Calculated properties

## Ni2AuIn (P4/mmm)
AM05 results
remark: doubtful
mean Fermi velocity ⟨v_F⟩: 3.649 10⁵ m/s